Calculated properties

crystal  symmetry  system  method  remark  result
reaction Ru(CH3C(O)CC(CH3)O)(acac)* → Ru(acac)* + CH3C(O)CC(CH3)O* on Ru/Si-terminated CsCl-type RuSi(110)  -  acac: acetylacetonate  rev-vdW-DF2  this method puts whole depositions too far uphill  reaction energy (each species adsorbed separately) 0.12 eV
monoclinic hafnium zirconium oxide (HfZrO4)  Pc  H at an interstitial site complexed with C substituting for O, alloy with ordered site occupancies, energetically preferred defect structure taken separately for each charge  DD-r2SCAN  not checked against measurements  lowest principal value of the elastic dipole (positive if it expands the crystal) (charge -3, Fermi level at the valence band top) 6.0 eV; middle principal value of the elastic dipole (positive if it expands the crystal) (charge -3, Fermi level at the valence band top) 19.2 eV; highest principal value of the elastic dipole (positive if it expands the crystal) (charge -3, Fermi level at the valence band top) 26.1 eV
a-InGaZnO4  -  O atom (bonded to 3 In and 1 Zn; 2.62 Å from the defect) at an O vacancy holding two H (charge 0; as two H on metals; the missing O was bonded to 3 In and 1 Ga; nearest metals Ga at 1.7 Å, In at 2.1 Å, In at 2.3 Å, In at 2.6 Å and Zn at 3.4 Å)  LAK on r2SCAN geometries  such values missed their lab check; a learned potential made the glass; the sign means little, as η is near 1  quadrupole coupling C_Q of ¹⁷O -1.64 MHz
4H-SiC  P63mc  O at an interstitial site complexed with a C-on-Si antisite defect, 4H polytype, charge 0, C1 symmetry, local vibrational mode: the 2nd highest of 6  RPBE at r2SCAN's lattice  may lie within the host's longitudinal optical band  harmonic wavenumber 990 cm-1